PBEsol run on cubic Fe1 N2 Ti7 in Fm-3m, #225 (remark: not the ground state) finished: average volume per atom = 13.6 Å^3/atom
SevenNet-0 (machine-learned potential) run on tetragonal Co3 Nb1 Ru3 Ta1 in P-4m2, #115 finished: average volume per atom = 13.6 Å^3/atom
PBEsol run on rhombohedral ordered Mg0.2Cd0.8Te in R3m, #160 finished: average volume per atom = 34.1 Å^3/atom
TPSS run on wurtzite Si0.5Ge0.5 in P63mc, #186 finished: average volume per atom = 21.8 Å^3/atom
PET-OMat-S+D3(BJ) (machine-learned potential) run on rhombohedral Al1 As7 Ga6 in R3m, #160 finished: average volume per atom = 22.9 Å^3/atom
WC run on Mg4IrPtAl2 in P-6m2, at 2 GPa finished: average volume per atom = 17.2 Å^3/atom
PET-OMat-S (machine-learned potential) run on Zr2BN in Cmcm finished: average volume per atom = 12.9 Å^3/atom
HSE06+D3 run on triclinic Al1 In2 Se3 in P1, #1, +2.4% uniaxial deformation along [010] finished: average volume per atom = 28.7 Å^3/atom